Calculated properties

* anti-CdI2-type silver subfluoride, (10$\bar{1}$0) facet, 7.6 Å thick layer: r2SCAN+D3(BJ) density of states within about 0.2 eV of the Fermi level 0.143 states/eV per atom
* ReVS3Te (space group Pmn21), sheet, 2 layers: SCAN (remark: doubtful) work function 3.83 eV